Simulation summary

With r²SCAN, we obtain for the (11-20) surface of Mg2Cd3S4Se (R3m) (4.1 Å film) a CBM depth below vacuum of 3.52 eV.
Calculations on an In substitutional on Al (In_Al) in a sheet of MgAl₂Se₄ (1 in every 8 substituted) with HSE yield a CBM depth below vacuum of 3.53 eV.
With r²SCAN, we obtain for a (100) slab of Sr₂Ca₂Bi₂S (I4/mmm, #139) (12.9 Å thick film) a CBM depth below vacuum of 2.94 eV.
Calculations on a sheet of TiGeTe6 (C2/m) (1 layer) with r2SCAN+D3(BJ) yield a CBM depth below vacuum of 4.35 eV.
With HSE12, we obtain for the (001) surface of α-TeVO4 (P21/c) (6.0 Å film) a CBM depth below vacuum of 3.22 eV.
Calculations on a (100) slab of ordered Hg₀.₄Zn₀.₆S₀.₄Te₀.₆ (Imm2, #44) (8.4 Å thick film) with GGA-PBEsol yield a CBM depth below vacuum of 4.31 eV.
Calculations on the (100) surface of Mg2Cd3Se2Te3 (Imm2) (8.9 Å film) with r²SCAN (remark: doubtful: the cells may differ in a second way, such as a distortion that only some of them made, so their differences needn't come from the stated change) yield a CBM depth below vacuum of 3.75 eV.
With HISS, we obtain for the (100) surface of K2ZnF4 (I4/mmm) (10.2 Å film) a CBM depth below vacuum of 0.92 eV.